| Compound | Case | Functional | Remark | Result |
|---|---|---|---|---|
| a-Ta2O5 with 4.7 OH/nm² | reaction O-H* + AlEt3 → O-AlEt2* + C2H6 (first ligand exchange), 1.27 nm² cell | ωB97M-V//r2SCAN+rVV10 | not checked against measurements; includes a rearrangement after desorption; one patch of a glass that a learned potential made | desorption energy of the gas-phase product -0.59 eV |
| Si(111), with one H on each top Si atom | etch step (*Si)GeCl3 + Cl(g) → *Si• + GeCl4(g) (Cl• breaking the last Ge-Si back bond, from the Ge side), 1.15 nm² cell | r2SCAN+rVV10 | not checked against measurements; its electronic state is in doubt | desorption energy of the volatile product 0.33 eV |
| α-cristobalite SiO2(101) with 4.9 Q3 silanols (single Si-OH) per nm² | reaction O-Hf(NEtMe)3* + HCOOH → O-Hf(NEtMe)2(O2CH)* + HNEtMe (co-reactant's ligand exchange; following O-H* + Hf(NEtMe)4 → O-Hf(NEtMe)3* + HNEtMe; the grafted Hf is bonded to one O and one OH of the surface), 1.63 nm² cell | r2SCAN+rVV10 | not checked against measurements; includes a rearrangement after desorption; other bonds change too | desorption energy of the gas-phase product -0.19 eV |
| W(110) with its terrace covered by 5.3 Cl per nm² | etch step *WCl3 + *Cl → WCl4(g) (the W is an adatom, and takes Cl from the terrace), 1.13 nm² cell | r2SCAN+rVV10 | not checked against measurements; a structure isn't fully relaxed; the open-shell product is less sure | negative of the adsorption energy of the gaseous product in its most stable adsorbed form found 5.22 eV |
| β-Si3N4(0001) at a coverage of 6.0 F nm⁻² plus 6.0 NH nm⁻² | etch step (*N)SiF3 + CHF3(g) → *N(CHF2) + SiF4(g) (CHF3 breaking the last Si-N back bond; once the site has reacted with 2 HF), 1.50 nm² cell | rev-vdW-DF2//r2SCAN+rVV10 | not checked against measurements; a better way to the gas may need less | desorption energy of the volatile product 0.23 eV |
| Pt(111) with its terrace covered by 3.7 F per nm² | etch step *PtF + *F → PtF2(g) (the Pt is an adatom, and takes F from the terrace), 1.07 nm² cell | RPBE//r2SCAN+rVV10 | not checked against measurements; its electronic state is in doubt; the open-shell product is less sure; the product is barely a minimum | desorption energy of the volatile product 1.18 eV |
| otherwise clean Si(001)-2×1, with one Ge atom just under the site | reaction H* + H* → H2(g) (recombinative desorption) at neighbouring atoms of two dimers in one row (Si-H and Si-H), 2.36 nm² cell | rev-vdW-DF2//r2SCAN+rVV10 | not checked against measurements; a bare dimer is flat rather than buckled in some state; includes a rearrangement after desorption | desorption energy of the gas-phase product -0.46 eV |
| GaN(0001), with three Cl for every four top Ga atoms | etch step *GaCl2 + *N + HF(g) + HF(g) → *GaCl2-F + *N-H + HF(g) (HF splitting its H-F bond over GaCl2 and N, with a second HF as the proton's relay), 1.05 nm² cell | ωB97M-V//r2SCAN+rVV10 | not checked against measurements; a better way to the gas may need less; other bonds change too; the polar slab has an unscreened field; the product isn't quite the equation's | desorption energy of the volatile product 0.06 eV |
| bare (0001) surface of α-Al2O3 | etch step *OH + *OH → *O + H2O(g) (H2O forming from OH and a neighbouring OH; once the site has reacted with 2 HBr), 1.37 nm² cell | HSE06-D3(BJ)//r2SCAN+rVV10 | not checked against measurements; the product is barely a minimum | desorption energy E_des of the volatile product 1.34 eV |
| Cl-covered Si0.75Ge0.25(001)-2×1, strained to the lattice of Si (−1.0%) | reaction SiH4(g) + Cl* → H* + SiH3Cl(g) (exchange with a surface group; the two bonds swap partners) at a surface Si atom, 2.36 nm² cell | HSE06-D3(BJ)//r2SCAN+rVV10 | not checked against measurements; includes a rearrangement after desorption; one random arrangement of the alloy | desorption energy of the gas-phase product 0.05 eV |
| otherwise H-terminated 4H-SiC(0001) | reaction CH3* + H* → CH4(g) (recombinative desorption) at two neighbouring top atoms (Si-CH3 and Si-H), 0.98 nm² cell | r2SCAN+rVV10 | not checked against measurements; includes a rearrangement after desorption | E_des of the gas-phase product -0.30 eV |
| hydroxyl-terminated m-HfO2(-111) with 2.3 terminal and 2.3 bridging OH groups per nm² | etch step *Hf + *OH + HF(g) → *Hf-F + H2O(g) (HF turning OH into H2O), 1.31 nm² cell | RPBE//r2SCAN+rVV10 | not checked against measurements; a better way to the gas may need less | desorption energy of the volatile product 0.47 eV |
| Ta(110) with its terrace covered by 4.9 Cl per nm² | etch step *TaCl3 + *Cl → TaCl4(g) (the Ta is an adatom, and takes Cl from the terrace), 1.23 nm² cell | r2SCAN+rVV10 | not checked against measurements; the open-shell product is less sure; the product is barely a minimum | desorption energy of the volatile product 4.40 eV |
| Ge(110):H (1 H per top Ge) | etch step (*Ge)(*GeH)2GeH + HBr(g) → (*Ge)(*GeH)2GeBr + H2(g) (HBr replacing H), 1.36 nm² cell | HSE06-D3(BJ)//r2SCAN+rVV10 with a ωB97M-V cluster correction | not checked against measurements; includes a rearrangement after desorption | desorption energy E_des of the volatile product -0.58 eV |
| Ru(0001) with its terrace covered by 4.0 Cl per nm² | etch step *RuO3 + *Cl → RuO3Cl(g) (the Ru is an adatom, and takes Cl from the terrace), 1.01 nm² cell | r2SCAN+rVV10 | not checked against measurements; the open-shell product is less sure; the product is barely a minimum | desorption energy of the volatile product 5.42 eV |
| hydroxylated m-ZrO2(001) (7.5 bridging OH nm⁻²) | etch step *Zr + *OH + HF(g) → *Zr-F + H2O(g) (HF turning OH into H2O), 1.07 nm² cell | r2SCAN+rVV10 | not checked against measurements; a better way to the gas may need less | desorption energy of the volatile product 0.60 eV |